[r2SCAN+rVV10] bare amorphous InGaZnO4, surface In atom (bonded to 4 O, and to F of the adsorbate; 4.1 Å below the adsorbate-free surface's top heavy atom) beside reacted HF (split into F (on In and Zn) and H (on O)), coverage 0.86 per nm² (remark: one small patch, and a learned potential made the glass; other products may be lower): minimum In–O bond length = 2.07 Å, maximum bond distance r_max(In–O) = 2.34 Å, In–F(ads) bond length = 2.13 Å
[r2SCAN+rVV10] (111) facet of In2O3 in the bixbyite structure, hydroxylated to 3.4 bridging OH per nm², surface In atom (bonded to 5 O; 1.3 Å below the surface's top heavy atom; one of 3 alike): minimum In–O bond length = 2.11 Å, maximum bond distance r_max(In–O) = 2.33 Å